First-principles data

When Mg8MnMo15O32 in P-1, #2 is calculated with r²SCAN+U, the density is 5.42 g/cm³ and the energy relative to competing phases is 13 meV atom⁻¹.

When BCU in I4_1/amd, #141 is calculated with r2SCAN, the density is 11.83 g/cm³, the energy relative to competing phases is 25 meV atom⁻¹, the crystal binding energy relative to isolated atoms is 6.92 eV atom⁻¹ and the electronic DOS g(E_F) is 0.63 per eV per atom.

We ran r²SCAN+rVV10 on elpasolite Br6Cs2NaSc in Fm-3m, #225 and found that its density is 4.08 g/cm³, its energy relative to competing phases is -12 meV atom⁻¹ and its crystal binding energy relative to isolated atoms is 3.61 eV atom⁻¹.

We ran r²SCAN+rVV10 on CsNaLi6Si8O20 in P-1 and found that its density is 2.61 g/cm³, its energy relative to competing phases is 30 meV atom⁻¹ and its crystal binding energy relative to isolated atoms is 5.79 eV atom⁻¹.